formula & space group & case & method & remark & highest-frequency Γ mode without LO–TO splitting [cm⁻¹] \\
\hline
CuAl & R$\bar{3}$m, rhombohedral & - & GGA-PBEsol & without LO-TO splitting & 308 \\
anti-CdI2-type Ta$_2$C & - & biaxially strained by -3.6% in the (0001) plane & PET-MAD-S 1.6 (machine-learned potential) & without LO-TO splitting & 647 \\